Ca3ZnPS2Cl (Immm, #71) was studied in SevenNet-0 (machine-learned potential), where its atomic volume equals 23.1 A^3/atom.

The (001) surface of TiVO4 (C2/m) (12.3 Å film) was studied in DFT (r2SCAN), where its largest on-site spin moment equals 0.769 μ_B.

The (010) surface of InAl2Sb3 (Cc) (6.7 Å film) was studied in DFT-PBEsol, where its surface energy per unit area equals 0.57 J/m^2.

Within MS-B86bl, Si4PN3 (C2/m, #12) is found to have a median energy of optical transitions of 5.212 eV.

A (110) film of YAu2In (about 7 Å thick) was studied in HISS, where its workfunction equals 3.91 eV.

Mg6Ti11BiO30 (P1, #1) was studied in LDA+U, where its largest on-site spin moment equals 0.183 μ_B.

In3Ga2N5 (R3m, #160) was studied in PET-OMat-S (machine-learned potential), where its polycrystalline shear modulus in the Voigt-Reuss-Hill approximation equals 66.81 GPa, its Hill Young's modulus EH equals 171.5 GPa, its elastic modulus C11 equals 232.9 GPa, its elastic modulus C12 equals 82.81 GPa, its elastic modulus C13 equals 70.40 GPa and its elastic modulus C33 equals 277.8 GPa.

TaNbCN (P3m1, #156) was studied in DFT (r2SCAN), where its lattice constant a equals 3.025 Å and its lattice parameter c equals 16.46 Å.

Substitutional Au on the Ni site (Au_Ni) (next to 12 Al) in Ni3Al8 (C2/m, #12) (1 out of 9) was studied in DFT (r2SCAN), where its lattice constant a equals 8.482 Å, its b-axis lattice constant equals 3.756 Å, its lattice parameter c equals 9.887 Å, its average bond length at the dopant site (12 nearest neighbors) equals 2.774 Å and its ΔV_atom/V_atom equals 2.217 %.

Within DFT (LDA), Mg6IrZn (I4/mmm) is found to have a DOS within ~0.4 eV of EF of 0.318 states/eV per atom, a polycrystalline shear modulus in the Voigt-Reuss-Hill approximation of 30.23 GPa, a Hill Young's modulus EH of 77.68 GPa, an elastic modulus C11 of 123.8 GPa, an elastic modulus C12 of 19.27 GPa and an elastic modulus C13 of 52.24 GPa.

Within DFT (LDA), substitutional Br on the Se site (Br_Se) in Hf4SnC2Se (P-6m2, #187) (1 out of 4) (remark: doubtful: it includes the strain energy of another functional's geometry) is found to have a ΔE_sub of 0.95 eV.

A (11-20)-oriented film of KZnP (roughly 8 Å in thickness, outermost K sites occupied by Rb) was studied in DFT-PBEsol, where its conduction band minimum below the vacuum level equals 2.15 eV.

Within DFT (r2SCAN), TaTi2Si3 (P2/m, #10) is found to have a lattice constant a of 2.852 Å, a b-axis lattice constant of 3.761 Å, a lattice parameter c of 8.394 Å, a crystal density of 6.708 g cm⁻³, an average nearest-neighbour interatomic distance of 2.580 Å and a conventional-cell β of 97.07 °.

Rh3GeBi2 (Cmc21, #36) was studied in DFT (LDA), where its DOS within ~0.4 eV of EF equals 0.546 states/eV per atom.

a MgPd2Ag6(001) slab (C2/m, #12) (thickness t = 6.0 Å) was studied in DFT-PBEsol, where its DOS within ~0.2 eV of EF equals 0.336 states/eV per atom.

Within DFT (r2SCAN), a neutral Hf interstitial (Hf_i) in VHf3TaS10 (P3m1, #156) (periodic cell with 45 atoms) is found to have a DOS within ~0.4 eV of EF of 0.392 states/eV per atom, a spin polarization near the Fermi level of 33.19 % and a largest on-site spin moment of 1.393 μ_B.